First-principles data

With harmonic transition-state theory on RPBE//rev-vdW-DF2, we obtain for the reaction Ru(dmbd)(CO)3* + O* → Ru(CH3C(CH)C(CH2)CH3)(CO)3* + OH* on Ru(0001) precovered with 5.0 O per nm² (1.59 nm² cell, dmbd: 2,3-dimethylbutadiene) (remark: may be too fast, as any rise to the separated fragments isn't counted) a log10 of the forward rate constant in s⁻¹ (200 °C, per site at unit coverages) of -0.8, a log10 of the forward rate constant in s⁻¹ (300 °C, per site at unit coverages) of 1.7 and a log10 of the forward rate constant in s⁻¹ (400 °C, per site at unit coverages) of 3.5.
Calculations on Al<sub>0.67</sub>Sc<sub>0.33</sub>N:Lu (2.08 cat%), layered hexagonal structure with the layers fixed flat (0 GPa, Al<sub>31</sub>Sc<sub>16</sub>LuN<sub>48</sub> quasirandom supercell, single configuration) with HSE06 on r²SCAN+rVV10 geometries (remark: this method missed its lab check) yield a theoretical band gap (counting any defect levels) of 2.60 eV.
Calculations on the Ni–Re pair (neutral atoms, isolated) (b = 0 trajectory on the lowest electronic state found, as a function of relative translational energy) with scalar-relativistic PBE0 (remark: not checked against measurements; lacks spin-orbit coupling, which matters here) yield a distance of closest approach (at 1 eV) of 1.768 Å, a distance of closest approach (at 3 eV) of 1.673 Å, a distance of closest approach (at 10 eV) of 1.502 Å, a distance of closest approach (at 30 eV) of 1.299 Å and a distance of closest approach (at 100 eV) of 1.064 Å.
With r²SCAN-D4//ωB97X-D3(BJ), we obtain for the CFBr<sub>2</sub> + F⁺ + 2e⁻ channel in the electron ionization of gas-phase CF<sub>2</sub>Br<sub>2</sub> a thermochemical threshold energy at 0 K of 22.23 eV.
Calculations on a silicon dangling bond back-bonded to one oxygen and two germanium atoms near the interface of HfO<sub>2</sub>/SiO<sub>2</sub> on Si<sub>0.75</sub>Ge<sub>0.25</sub>(001) biaxially strained to match silicon (0.4 Å into the Si0.75Ge0.25 from interface 4, the lower (001) face of Si0.75Ge0.25 against SiO2, total charge 0, reaction: Si-H + NH3 → Si-NH2 + H2) with DFT-HSE06 (remark: one path at one site in one model; not checked against measurements) yield an energy of the transition state relative to the neutral passivated site alone and NH3 in the gas of 1.44 eV.
Calculations on the band of the antisymmetric N-H stretch of weakly hydrogen-bonded NH2 bonded to Si (4 modes per cell) at the reacting site before the step N-H* + SiMe3(NMe2) → N-SiMe2(NMe2)* + CH4 on β-Si<sub>3</sub>N<sub>4</sub>(0001) covered with NH<sub>2</sub> (6.0 nm⁻²) and NH (6.0 nm⁻²) (cell area 1.5 nm²) with DFT-PBEsol (remark: such values missed their lab check in r2SCAN+rVV10) yield a harmonic wavenumber (intensity-weighted mean) of 3509 cm-1.
Calculations on isolated Y atom on free-standing monolayer h-BN with a four-atom hole (one N and its 3 neighbours) passivated by one H on each of its 6 rim atoms with rev-vdW-DF2 on r²SCAN+rVV10 geometries (remark: the same calculation in r2SCAN+rVV10 missed its lab check) yield a binding energy (at its deepest site, against the free atom, positive if bound) of 0.66 eV, an energy relative to the free atom (at the transition state for passing through) of 0.10 eV, an energy relative to an adatom on the pristine sheet (at its deepest site) of -0.09 eV and an energy relative to an adatom on the pristine sheet (at the transition state for passing through) of 0.67 eV.
Calculations on an O atom (bonded to 2 In and 2 Zn at 2.05 to 2.21 Å) in amorphous InGaZnO4 of low density (4.75 g/cm³) (defect-free, quenched sample 4) with HSE06 on r²SCAN geometries (remark: such values missed their lab check; a learned potential made the glass) yield a quadrupole coupling C_Q of ¹⁷O of 2.54 MHz.